First-principles data

crystal, space group, case, method, result
2H-WSe2, -, +1.5% isotropic strain within the (0001) plane, PET-OMat-S+D3(BJ) (machine-learned potential), lowest optical-branch frequency at the BZ center (negative for an imaginary mode) 21.93 cm-1
Cs3Au2I, P4/mmm, -, SevenNet-0 (machine-learned potential), lowest optical-branch frequency at the BZ center (negative for an imaginary mode) 11.63 cm-1
BiRhI6, C2, -, HSE06+D3(BJ), lowest optical-branch frequency at the BZ center (negative for an imaginary mode) 20.83 cm-1
BaCu4As2, Cmmm, +2.4% biaxial strain in the (100) plane, r2SCAN, lowest optical-branch frequency at the BZ center (negative for an imaginary mode) 35.55 cm-1
CuHg2GaS4, I-42m, -, PBEsol, lowest optical-branch frequency at the BZ center (negative for an imaginary mode) 43.13 cm-1
Mg2Al2Te4Se, P-3m1, uniaxial [1-100] strain of +0.5%, rVV10, lowest optical-branch frequency at the BZ center (negative for an imaginary mode) 27.53 cm-1
BaPt2Zn2, I4/mmm, -, PET-OMAD-S (machine-learned potential), lowest optical-branch frequency at the BZ center (negative for an imaginary mode) 65.92 cm-1
BiSI, P3m1, -, vdW-DF3-opt1, lowest optical-branch frequency at the BZ center (negative for an imaginary mode) 66.38 cm-1
NbAl5, P6322, -, PBEsol, lowest optical-branch frequency at the BZ center (negative for an imaginary mode) 123.9 cm-1; phonon contribution to the basal-plane electrical resistivity at room temperature 79.29 μΩ·cm; c-axis resistivity due to electron-phonon scattering at room temperature 60.30 μΩ·cm; electron-phonon coupling parameter 0.921; electron mean free path at room temperature 3.080 nm
D019 WCo3, P63/mmc, +1.5% isotropic strain within the (10-10) plane, CHGNet 0.3.0 (machine-learned potential), lowest optical-branch frequency at the BZ center (negative for an imaginary mode) 80.21 cm-1
ScSn2, Cmcm, -, PBEsol, lowest optical-branch frequency at the BZ center (negative for an imaginary mode) 60.32 cm-1
Ta2MoN3, R32, -, HSE06, lowest optical-branch frequency at the BZ center (negative for an imaginary mode) 182.4 cm-1